DFT results

Crystal; Space group; Case; Functional; Remark; Result
TiSi2; Fddd; free-standing 1.57 nm diameter [100] nanowire, with a the shortest axis and c the longest, 66 atoms per repeat, as Ti22Si44; RPBE on rescaled r²SCAN geometries; "this method missed its lab check on elements' work functions; partly reconstructed from the ideal cut"; electron work function 4.17 eV
(0001) facet of Ti₅Si₃, Si/Ti-terminated, with adsorbed CO; -; 1.44 nm² cell; rev-vdW-DF2; the program warned about an electronic state; "Φ(θ = 0.7 nm⁻²) 4.68 eV; mean Bader charge per adsorbate at 0.7 per nm² -1.37 e"